Calculated properties

compound & case & method & remark & dissociation energy at 0 K [eV] \\
\hline
gas-phase dissociation Si(NMe2)2(OEt)⁺ → Si(NMe2)2⁺ + OEt & - & ωB97M-V//ωB97X-D3(BJ) & not checked against measurements; a structure keeps a stray imaginary mode & 5.18 \\
the gas-phase dissociation ZrCpF⁻ → ZrF + Cp⁻ & - & ωB97M-V//ωB97X-D3(BJ) & not checked against measurements; a ground state's spin is unsure & 3.25 \\
the gas-phase dissociation GaH2(OH2)⁺ → GaH2 + H2O⁺ & - & ωB97M-V//ωB97X-D3(BJ) & not checked against measurements & 7.10 \\
gas-phase dissociation InMe2(OPh)⁺ → InMe2⁺ + OPh & - & ωB97M-V//ωB97X-D3(BJ) & not checked against measurements & 1.58 \\
ZnCl(NH$_{2}$)⁻(g) → Zn(NH$_{2}$)(g) + Cl⁻(g) & - & ωB97M-V//ωB97X-D3(BJ) & not checked against measurements & 1.44 \\
gas-phase dissociation GeMe3(iPr)⁺ → GeMe2(iPr) + CH3⁺ & - & ωB97M-V//ωB97X-D3(BJ) & not checked against measurements & 5.00 \\
gas-phase dissociation MoO2(OEt)⁺ → MoO(OEt)⁺ + O & - & ωB97M-V//ωB97X-D3(BJ) & not checked against measurements & 5.11 \\
gas-phase dissociation Zr(vinyl)(OMe)3⁻ → Zr(OMe)3⁻ + C2H3 & - & ωB97M-V//ωB97X-D3(BJ) & not checked against measurements; the ion is at best metastable & 2.88 \\
the gas-phase dissociation Hf(NMe2)2(NEtMe)⁺ → Hf(NMe2)(NEtMe) + NMe2⁺ & - & ωB97M-V//ωB97X-D3(BJ) & not checked against measurements; a ground state's spin is unsure; the ion is taken intact, though it has a lower isomer & 7.37 \\
splitting of Rh(SiH$_{3}$)(CO)$_{4}$⁺ in vacuum into neutral Rh(CO)$_{4}$ and the SiH$_{3}$ cation & - & ωB97M-V//ωB97X-D3(BJ) & not checked against measurements & 2.90 \\
gas-phase dissociation GeCl3(OtBu)⁺ → GeCl2(OtBu) + Cl⁺ & - & ωB97M-V//ωB97X-D3(BJ) & not checked against measurements; the ion is at best metastable & 7.17 \\
gas-phase dissociation WMe4⁻ → WMe3 + CH3⁻ & - & ωB97M-V//ωB97X-D3(BJ) & not checked against measurements & 3.09 \\
gas-phase dissociation ScMe⁺ → Sc⁺ + CH3 & - & ωB97M-V//ωB97X-D3(BJ) & not checked against measurements & 2.61 \\
gas-phase dissociation Sn(acac)2⁺ → Sn(acac) + acac⁺ (rearranged) & acac: acetylacetonato & ωB97M-V//ωB97X-D3(BJ) & not checked against measurements & 4.38 \\
gas-phase dissociation GeHEt3⁺ → GeHEt2 + C2H5⁺ & - & ωB97M-V//ωB97X-D3(BJ) & not checked against measurements & 2.62 \\
dissociation of gas-phase ZrOI⁺ into ZrO⁺ and I & - & ωB97M-V//ωB97X-D3(BJ) & not checked against measurements & 2.92 \\
gas-phase dissociation Mo(tBu)Cl5⁻ (rearranged) → Mo(tBu)Cl4 + Cl⁻ & - & ωB97M-V//ωB97X-D3(BJ) & not checked against measurements; far from the other functionals; spin-contaminated; lacks the spin-orbit correction & 2.21 \\
gas-phase dissociation Pd(allyl)H⁺ (rearranged) → PdH + allyl⁺ & - & ωB97M-V//ωB97X-D3(BJ) & not checked against measurements; unsure, as CCSD(T) disagrees & 3.39 \\
dissociation of gaseous PbOF$_{2}$⁺ into PbF$_{2}$ and O⁺ & - & ωB97M-V//ωB97X-D3(BJ) & not checked against measurements & 3.36 \\
gas-phase dissociation MoPhF5⁺ (rearranged) → MoPhF4 + F⁺ & - & ωB97M-V//ωB97X-D3(BJ) & not checked against measurements & 12.43 \\
Cl⁻ formation from gas-phase GaCl⁻ by Ga atom loss & - & ωB97M-V//ωB97X-D3(BJ) & not checked against measurements & 1.32 \\
dissociation of gas-phase CF3OCHF2⁺ into CF3OCF2⁺ and H & parent molecule: difluoromethyl trifluoromethyl ether & ωB97M-V//ωB97X-D3(BJ) & not checked against measurements; the ion is at best metastable & -0.10 \\
gas-phase dissociation MoO2Cl(OEt)⁺ → MoO2Cl⁺ + OEt & - & ωB97M-V//ωB97X-D3(BJ) & not checked against measurements; a structure keeps a stray imaginary mode; the ion is at best metastable & 3.06 \\
gas-phase dissociation SiMe3(OMe)⁺ → SiMe2(OMe) + CH3⁺ & - & ωB97M-V//ωB97X-D3(BJ) & not checked against measurements & 4.59 \\